kesterite-type ZnCu2SiTe4
functional: DFT-PBEsol
volume: 25.9 Å³ per atom

AlInCuLiTe4 (space group #82)
functional: PET-OMAD-S+D3(BJ) (machine-learned potential)
volume: 28.1 Å³ per atom

Zn2RuZr2 (space group #139)
functional: BEEF-vdW
volume: 17.9 Å³ per atom

CrV3 (space group #123)
functional: SevenNet-l3i5 (machine-learned potential)
volume: 12.9 Å³ per atom